Computed values

Cd3Zn5Se8 (Pmm2), neutral Zn vacancy (site 1 of 5), 32-atom cell, from the pure elements
functional: DFT-HSE06
remark: doubtful: it includes the strain energy of another functional's geometry
formation energy: 4.49 eV

RuTlTeO6 (P312), neutral Ru interstitial, 27-atom cell
functional: DFT-HSE06
density of states within about 0.4 eV of the Fermi level: 0.145 states/eV per atom
spin polarisation near the Fermi level: -15.24 %
net spin moment of the cell: 5.007 μB
largest spin moment on one atom: 1.064 μB